Computed values

AgGaSeTe [Fmmm] by GGA-PBEsol → density 6.932 g/cm³, mean distance to the nearest neighbour 2.634 Å, lattice constant a 6.356 Å, lattice constant b 9.784 Å, lattice constant c 11.84 Å, mean distance from the Ag site to its 10 nearest neighbours 3.213 Å
SnWS2Se2 [P3m1] by PBE+D3(BJ) → density 6.945 g/cm³, mean distance to the nearest neighbour 2.552 Å, lattice constant a 3.425 Å, lattice constant c 12.35 Å, mean distance from the W site to its 6 nearest neighbours 2.519 Å
Mn2OTe [R-3m] by GGA-PBEsol → density 6.991 g/cm³, mean distance to the nearest neighbour 2.359 Å, lattice constant a 3.480 Å, lattice constant c 17.22 Å, mean distance from the O site to its 6 nearest neighbours 2.214 Å
WAsSe4 [I41/a] by GGA-PBEsol → density 7.414 g/cm³, mean distance to the nearest neighbour 2.564 Å, lattice constant a 6.491 Å, lattice constant c 12.22 Å, mean distance from the Se site to its first shell of neighbours 2.560 Å
Ta4Co7Ge6 [Im-3m] by GGA-PBEsol → density 11.67 g/cm³, mean distance to the nearest neighbour 2.463 Å, lattice constant a 7.649 Å, mean distance from the Ta site to its 12 nearest neighbours 2.725 Å
Ga6PAs2Sb3 [P3m1] by GGA-PBEsol → density 5.312 g/cm³, mean distance to the nearest neighbour 2.497 Å, lattice constant a 4.143 Å, lattice constant c 20.29 Å, mean distance from the Ga site to its 4 nearest neighbours 2.539 Å
GaB7N4As4 [Pmm2] by rev-vdW-DF2 → density 3.826 g/cm³, mean distance to the nearest neighbour 1.634 Å, lattice constant a 6.103 Å, lattice constant b 6.726 Å, lattice constant c 5.299 Å, mean distance from the As site to its 3 nearest neighbours 1.932 Å
Ga2AlN3 [P3m1] by GGA-PBEsol → density 5.212 g/cm³, mean distance to the nearest neighbour 1.918 Å, lattice constant a 3.152 Å, lattice constant c 7.719 Å, mean distance from the N site to its 4 nearest neighbours 1.930 Å
BiScO3 [R3m], at 5 GPa by GGA-PBEsol → density 7.324 g/cm³, mean distance to the nearest neighbour 2.027 Å, shortest distance from Bi to another atom 2.168 Å
Hf3SiCN3 [P4mm] by r²SCAN → density 11.15 g/cm³, mean distance to the nearest neighbour 2.146 Å, lattice constant a 3.177 Å, lattice constant c 9.108 Å, mean distance from the Si site to its 6 nearest neighbours 2.266 Å
LiW2O6 [Fm-3m] by GGA-PBEsol → density 6.936 g/cm³, mean distance to the nearest neighbour 2.005 Å, lattice constant a 7.667 Å, mean distance from the Li site to its 12 nearest neighbours 2.711 Å
zinc-blende GaAs [F-43m], +1.5% biaxial strain in the (001) plane by GGA-PBE → density 4.974 g/cm³, mean distance to the nearest neighbour 2.503 Å, shortest distance from As to its first shell of neighbours 2.503 Å, longest distance from As to its first shell of neighbours 2.503 Å, strain normal to the (001) plane -1.234 % [measured: unstrained GaAs (F-43m): density = 5.32 g/cm³ (semi-insulating)]